formula & symmetry & method & atomic volume [A^3/atom] \\
\hline
RhAs2 & Pa-3 & GGA-PBEsol & 17.2 \\
monoclinic Re3BeAlSi4 & Cm, no. 8 & r²SCAN & 12.7 \\
trigonal ScAlBr6 & P312, no. 149 & r2SCAN+rVV10 & 28.7 \\
tetragonal FrRb2GeF7 & P4/mbm, no. 127 & r²SCAN & 18.3 \\